DFT results

When Fe$_{3}$Pd (P$\bar{6}$m2, hexagonal) is calculated with revPBE, the density of states N(E) averaged over approximately E$_{F}$ ± 0.2 eV is 1.229 states/eV per atom, the ⟨v$_{F}$⟩ is 2.140 10⁵ m/s, the spin polarization P close to the Fermi level is -62.95 % and the largest single-site spin moment (m$_{max}$) is 2.607 μB. We ran HSE03 on ScAlN$_{2}$ (P3m1, trigonal) (at 8 GPa) and found that its calculated bandgap is 4.4 eV. When cubic AlLaO3 (Pm-3m) is calculated with DFT-LDA, the average electron effective mass is 0.52 m₀. When CaMgFeH$_{6}$ (F$\bar{4}$3m, cubic) is calculated with DFT (PBE), the average volume per atom is 8 Å^3/atom. We ran PBE+SOC on niccolite (NiAs) (started as P63/mmc) and found that its calculated bandgap is 0.0 eV. As measured, it has a band gap of 0 eV (niccolite, metallic, no gap). We ran MACE-MPA-0+D3(BJ) (machine-learned potential) on HfTiO$_{4}$ (P$\bar{4}$m2, tetragonal) and found that its average volume per atom is 10 Å^3/atom. When MnP-type PtSi (+1% biaxial strain in the (001) plane) is calculated with WC, the calculated bandgap is 0.0 eV. Experiment gives unstrained PtSi (B31, Pnma) a band gap of 0 eV (a metal, no gap). We ran DFT (PBEsol) on hexagonal La2O3 (P-3m1) (-3% biaxial strain in the (0001) plane) and found that its lowest ω$_{opt}$(Γ) (< 0 if imaginary) is 103.2 cm^-1 and its one-third of the trace of the high-frequency dielectric tensor is 4.847. In experiments on unstrained La2O3 (P-3m1), the electronic permittivity is 4 (refractive index squared).